Calculated properties

[ωB97M-V/C-PCM//B3LYP-D4] SiF₂(GeH₃)₂ + H₂O → SiF₂(OH)(GeH₃) + GeH₄ (in water), un-ionized molecules at 1 M in pure water, without explicit solvation (remark: checked against only a few measurements): reaction free energy at 25 °C = -119.4 kJ mol⁻¹